r2SCAN+D3(BJ) predicts that GaInO3 in Cm has a formation energy of -1.89 eV/atom.